Computed values

| Compound | Symmetry | System | Method | Remark | Result | lab value |
|---|---|---|---|---|---|---|
| InAl5As6 | P-3m1 | Ge-on-As substitution (site 2 of 3), on 1 of 18 sublattice sites | DFT (PBE) | - | lattice constant a 3.848 Å; lattice constant c 18.38 Å; mean distance from the doped site to its 6 nearest neighbours 2.710 Å; change in volume per atom 0.369 % | - |
| La4HfZr3O14 | R-3m | - | DFT (PBE) | - | energy of formation -3.5 eV/atom | - |
| Al2PAs | Cm | (010) surface, 17.9 Å film | DFT (PBE) | - | ionization energy 5.5 eV | - |
| TiCuAl2 | Imm2 | - | EAM (force field) | doubtful: it relaxed to a cell whose proportions differ from the given one's by over 8% | shear modulus (Hill average) 32.78 GPa; Young's modulus (Hill average) 86.74 GPa; Poisson's ratio (Hill average) 0.323; longitudinal speed of sound in a polycrystal 5.403 km/s; transverse speed of sound in a polycrystal 2.762 km/s; elastic Debye temperature 365.8 K | - |
| NaAgClBr | R3m | (11-20) surface plane, 6.1 Å slab | DFT-LDA | - | electron affinity 2.8 eV | - |
| rock-salt tin arsenide | Fm-3m | (001) surface plane, 11.4 Å slab | RPBE+D3 | doubtful | density of states within about 0.2 eV of the Fermi level 0.448 states/eV per atom | - |
| double perovskite strontium nickel tungstate | I4/m | vanadium-on-W substitution, on 1 of 4 sublattice sites | DFT (PBEsol) | - | theoretical gap between filled and empty levels 0.000 eV | - |
| WSeTe | - | neutral Te monovacancy in a sheet, 36-atom supercell | DFT (PBE) | - | height between the outermost atoms 3.748 Å; mean outward shift of the defect site's first shell of neighbours -0.100 Å; largest shift of a host atom 0.221 Å | - |
| GeSiN2O | Cm | In-on-Si substitution, on 1 of 6 sublattice sites | vdW-DF-C09 | - | net spin moment of the cell 1 μB; largest spin moment on one atom 0.202 μB | - |
| Ge2CO2 | I-4m2 | - | r2SCAN+D3(BJ) | - | hole mass (harmonic mean over directions) 0.640 m_e | - |
| Bi3SbTe6 | Pm | - | rev-vdW-DF2 | doubtful: the gap is so narrow that the bands may be inverted | mean electron mass 0.08 m_e | - |
| InGaPAs | Pm | Si substituting for As (site 2 of 3), 1 in 6 | DFT (PBE) | - | lattice constant a 5.945 Å; lattice constant b 4.064 Å; lattice constant c 12.37 Å; mean distance from the doped site to its 4 nearest neighbours 2.529 Å; change in volume per atom -0.434 % | - |
| La2Y2Lu2O9 | P3m1 | neutral Lu-on-Y antisite defect (site 1 of 2), 45-atom supercell | r2SCAN meta-GGA | - | theoretical widest gap near the Fermi level 3.902 eV; theoretical gap between filled and empty levels 3.902 eV | - |
| In4Te2SeS | Pm | - | revPBE+D3(BJ) | - | mean electron mass 0.12 m_e | - |
| KLaTi2O6 | I-42m | (100) surface, 10.9 Å film | vdW-DF-cx | doubtful: it includes the strain energy of another functional's geometry | surface energy 1.2 J/m2 | - |
| Zr2CN | P4/mmm | - | SevenNet-0 (machine-learned potential) | - | volume 13 Å³/atom | - |
| SiO2 (silicon dioxide) | Fddd | neutral H at an interstitial site, 36-atom supercell | AM05 | doubtful: the cells may differ in a second way, such as a distortion that only some of them made, so their differences needn't come from the stated change | theoretical widest gap near the Fermi level 5.369 eV | undoped SiO2 (quartz, P3121): band gap 9.0 eV (approximate) |
| Hf3Co2Ge3 | Cmcm | (001) surface plane, 19.7 Å slab | SevenNet-l3i5 (machine-learned potential) | - | surface energy 1.4 J/m2 | - |
| MgSc6HfO12 | C2 | - | HSE06 hybrid DFT | - | theoretical band gap 5.4 eV | - |
| CrFeO3 | R-3 | Co substituting for Fe, 1 in 8 | r2SCAN+rVV10 | - | net spin moment of the cell 15 μB; largest spin moment on one atom 3.766 μB | - |
| GeP (germanium phosphide) | C2/m | nanosheet, 1 layer thick | HSE06@PBE | - | electron affinity 3.6 eV | - |
| TaPt3 | Pmmn | Zn substituting for Pt (site 2 of 2), 16.7% Zn | DFT (PBEsol) | - | density of states within about 0.4 eV of the Fermi level 0.450 states/eV per atom | - |
| LuSc3S4 | Pm-3m | - | DFT (PBEsol) | - | density of states within about 0.4 eV of the Fermi level 0.509 states/eV per atom | - |
| ZrMoTe4 | P21/m | Ta-on-Zr substitution, 12.5% Ta substitution | DFT-LDA | - | density of states within about 0.4 eV of the Fermi level 0.471 states/eV per atom | - |
| ScNbB2 | Pmn21 | neutral Nb monovacancy, 32-atom supercell, referenced to the pure elements | r2SCAN meta-GGA | - | defect formation energy 4.4 eV | - |
| Rb2KScH6 | Fm-3m | (110) surface plane, 6.5 Å slab | DFT (PBEsol) | - | electron affinity 1.5 eV | - |
| L12 LaSn3 | Pm-3m | - | vdW-DF | - | density of states within about 0.4 eV of the Fermi level 0.579 states/eV per atom | - |
| TaSi3C2Ge2 | P3m1 | (11-20) surface plane, 5.1 Å slab | DFT (PBEsol) | doubtful | density of states within about 0.2 eV of the Fermi level 0.295 states/eV per atom | - |
| β-NaFeO2-type LISe | - | (010) surface plane, 8.6 Å slab | PBEsol+D3 | - | electron affinity 4.3 eV | - |
| YPaO4 | I41/amd | (110) surface, 5.7 Å film | DFT (PBEsol) | - | electron affinity 1.7 eV | - |
| hexagonal LaCl3 | P63/m | (0001) surface, 6.6 Å film | DFT (PBE) | - | electron affinity 3.6 eV | - |
| FeNiB | Ima2 | (010) surface plane, 7.5 Å slab | PET-OMat-S (machine-learned potential) | - | surface energy 2.9 J/m2 | - |